Simulation summary

## barium hafnium platinum oxide (Ba2HfPtO6) (space group Fm-3m, no. 225)
r2SCAN+D3(BJ)-ATM results
energy of formation: -2.74 eV/atom

## indium silicide (In2Si) (space group C2/m, no. 12)
PBEsol results
energy of formation: 0.18 eV/atom